DFT results

Within ωB97M-V//ωB97X-D3(BJ), the gas-phase dissociative electron attachment e⁻ + HfCl4(OMe2) → HfCl3(OMe2)⁻ + Cl (remark: not checked against measurements) is found to have a thermochemical onset at 0 K of 4.33 eV.